Calculated properties

compound & case & theory & remark & result \\
\hline
bare Ru(0001) & reaction Ir(MeCp)(chd) → Ir(chd)* + MeCp* (Ir(MeCp)(chd) = (1,3-cyclohexadiene)(methylcyclopentadienyl)iridium), 1.01 nm² cell & optB88-vdW//r²SCAN+rVV10 & r2SCAN+rVV10 missed its lab check on barriers; a higher saddle may lie on the way; crowded by its periodic images; the adsorbed molecule has a nearly broken bond & activation barrier (from the adsorbed state) 0.10 eV \\
amorphous HfO$_2$ surface with an OH density of 6.7 nm⁻² & reaction C5H10F3OSi* + H* → C5H11F3OSi at a full inhibitor layer of (dimethylamino)dimethyl(3,3,3-trifluoropropyl)silane (bound by SiMe2(C2H4CF3)(NMe2) + H* → SiC5H10F3* + C2H7N; 1.7 per nm²), 1.19 nm² surface unit cell & ωB97M-V//r²SCAN+rVV10 & r2SCAN+rVV10 missed its lab check on layers' densities and losses; one patch of a glass that a learned potential made & activation barrier 0.93 eV; reaction energy (to the adsorbed products) 0.83 eV; reaction energy (to the separated products) 2.57 eV; desorption energy of the gaseous product 1.74 eV \\
amorphous Ta2O5 with 4.7 OH per nm² & reaction Mo(MeCp)(CO)2(NO) → Mo(MeCp)(CO)(NO)* + CO (Mo(MeCp)(CO)2(NO) = dicarbonyl(methylcyclopentadienyl)(nitrosyl)molybdenum), 1.27 nm² cell & r²SCAN+rVV10 & this method missed its lab check on barriers; one patch of a glass that a learned potential made; other bonds change too; the slab has a lower form & activation barrier (from the adsorbed state) 1.38 eV; transition-state energy (relative to the separated reactants) 0.08 eV \\
clean W(110) & reaction C6H6N* + H2 → aniline + H* at a full inhibitor layer of aniline (bound by aniline → C6H6N* + ½ H2; 2.7 per nm²), 1.48 nm² surface unit cell & r²SCAN+rVV10 & this method missed its lab check on layers' densities and losses & activation barrier (from the adsorbed state) 0.79 eV; transition-state energy (relative to the separated reactants) 0.71 eV; largest barrier from a minimum on the path itself 2.05 eV; reaction energy (from the separated reactants to the adsorbed products) -0.42 eV; reaction energy (from the separated reactants to the separated products) 2.09 eV; desorption energy of the gaseous product 2.52 eV \\
TiN (100), bare & reaction [C8H17S]* + Ru(EtCp)2 → EtCp* + [C8H17S]Ru(EtCp) (Ru(EtCp)2 = bis(ethylcyclopentadienyl)ruthenium) at a full inhibitor layer of 1-octanethiol (bound by OctSH → C8H17S* + ½ H2; 5.6 per nm²), 1.78 nm² surface unit cell & r²SCAN+rVV10 & not checked against measurements; from a constrained structure, not a true saddle; its electronic state is in doubt & activation barrier (from the adsorbed state) 13.08 eV \\
amorphous WO3 with 4.1 OH per nm² (a model of tungsten's native oxide) & reaction C6H11O* + H2O → C6H12O + OH* at a full inhibitor layer of 3-hexyne (bound by hexyne + H* → C6H11*; 2.7 per nm²), 1.46 nm² cell & optB88-vdW//r²SCAN+rVV10 & r2SCAN+rVV10 missed its lab check on layers' densities and losses; one patch of a glass that a learned potential made & activation barrier (from the adsorbed state) 1.56 eV; transition-state energy (relative to the separated reactants) 1.10 eV; reaction energy (from the separated reactants to the adsorbed products) 0.04 eV; reaction energy (from the separated reactants to the separated products) 0.69 eV; desorption energy of the gaseous product 0.65 eV \\
clean Cu(111) & reaction Ru(PhEt)(Et-chd) → RuC8H12* + C8H10* (Ru(PhEt)(Et-chd) = (1-ethyl-1,4-cyclohexadiene)(ethylbenzene)ruthenium), 1.48 nm² surface unit cell & optB88-vdW//r²SCAN+rVV10 & r2SCAN+rVV10 missed its lab check on barriers; an approximate top, which may be no true saddle & activation barrier (from the adsorbed state) 0.78 eV; transition-state energy (relative to the separated reactants) -0.33 eV \\
Mo(110) with a (2×1) overlayer of 0.5 ML O in threefold hollow sites & reaction RuCp2 → Ru(C5H5)* + C5H5* (RuCp2 = bis(cyclopentadienyl)ruthenium), 1.12 nm² surface unit cell & r²SCAN+rVV10 & this method missed its lab check on barriers; a higher saddle may lie on the way & activation barrier (from the adsorbed state) 1.17 eV; transition-state energy (relative to the separated reactants) 0.33 eV \\
bare Ir(111) & reaction Ru(EtCp)2 → Ru(EtCp)* + EtCp* (Ru(EtCp)2 = bis(ethylcyclopentadienyl)ruthenium), 1.02 nm² cell & r²SCAN+rVV10 & this method missed its lab check on barriers; a higher saddle may lie on the way; crowded by its periodic images; the adsorbed molecule has a nearly broken bond & activation barrier (from the adsorbed state) 0.57 eV \\
disordered RuO$_2$ layer on Ru(0001), with 3.8 OH per nm² (a model of ruthenium's native oxide) & reaction C6H6N* + H2O → aniline + OH* at a full inhibitor layer of aniline (bound by aniline + OH* → C6H6N* + H2O; 3.8 per nm²), 1.57 nm² surface unit cell & rev-vdW-DF2//r²SCAN+rVV10 & r2SCAN+rVV10 missed its lab check on layers' densities and losses; a higher saddle may lie on the way; its electronic state is in doubt; one patch of a glass that a learned potential made & activation barrier (from the adsorbed state) 1.20 eV; transition-state energy (relative to the separated reactants) 0.20 eV \\
bare cubic-phase TaN(100) with a distortion & reaction RuCpEt(CO)2 → C9H9O2Ru* + H* (by C-H scission, on the surface's metal atoms; RuCpEt(CO)2 = dicarbonyl(cyclopentadienyl)(ethyl)ruthenium), 1.54 nm² surface unit cell & optB88-vdW//r²SCAN+rVV10 & r2SCAN+rVV10 missed its lab check on barriers; a structure isn't fully relaxed; its electronic state is in doubt; the ideal slab's distortion is peculiar to this cell & activation barrier (from the adsorbed state) 1.38 eV; transition-state energy (relative to the separated reactants) -1.28 eV \\
bare C54-TiSi2(001) & reaction C2H5O* → C2H4 + OH* at a full inhibitor layer of ethanol (bound by EtOH → C2H5O* + H*; 5.1 per nm²), 1.57 nm² cell & RPBE//r²SCAN+rVV10 & r2SCAN+rVV10 missed its lab check on layers' densities and losses; a lower path may exist; the slab has a lower form & activation barrier 2.09 eV \\